α-quartz SiO₂ (P3₂21, trigonal), Naᵢ center, net spin 0 μB at charge +1 and 1 μB at charge 0
functional: HSE06 hybrid DFT
remark: one charge is never the lowest (negative U); one vibration describes it poorly; from an extrapolated curve; such values missed their lab check
mean number of phonons emitted (Huang–Rhys factor) on relaxing in charge state 0 from the charge +1 geometry: 84

hydroxylated wurtzite ZnO(0001) surface with 5.6 OH per nm² in bridge sites, surface Zn atom (bonded to 3 O, and to Cl of the adsorbate; 1.1 Å below the adsorbate-free surface's top heavy atom; one of 2 alike) beside the adsorbed product of the step O-H* + ZrCl4 → O-ZrCl3* + HCl, coverage 0.92 per nm²
functional: HSE06 ΔSCF on r2SCAN+rVV10 geometries
remark: its lab check passed, but had no case like this; the slab has an unscreened polarization field; the slab's own field lowers the top's lines by roughly 0.2 eV against the substrate's; the product may have lower forms
Zn 2p3/2 CLS relative to the substrate component: 0.53 eV

Si₂H₆* dissociation to 2 SiH₃* on the Mo(110) surface covered with 2.9 (CH₃)₃CN per nm², 1.75 nm² cell
functional: harmonic transition-state theory on optB88-vdW//rev-vdW-DF2
remark: the same calculation in rev-vdW-DF2 missed its lab check on clean surfaces' barriers; an adsorbed state may be short-lived; the path may rise further; only an estimate, as no saddle converged
log10(k_rev/s⁻¹) at 300 °C, per site at unit coverages: -18.7

anatase TiO₂ (I4₁/amd, tetragonal), Y_Ti center, charge +1, spin 1, about D2d symmetry
functional: DD-PBE0 on HSE06 geometries
remark: a lower, rearranged state exists
N↑ − N↓ summed over all O atoms: 2.09 electrons
N↑ − N↓ summed over all Ti atoms: -0.09 electrons
N↑ − N↓ summed over all Y atoms: 0.00 electrons